Q: What does PBEsol give for Si diffusing along the Σ11 (332)[1-10] STGB of fcc Al (remark: the same calculation in r2SCAN missed its lab check)?
A: The Em(Si_Al–V_Al) along [1-10] is 0.59 eV, the Em(Si_Al–V_Al) along [11-3] is 0.76 eV, the barrier to silicon migration by an interstitial or interstitialcy mechanism along [1-10] is 0.46 eV and the barrier to silicon migration by an interstitial or interstitialcy mechanism along [11-3] is 1.16 eV.